First-principles data

mBJ predicts that Mg2SSe (space group R-3m) has a theoretical band gap of 3.00 eV.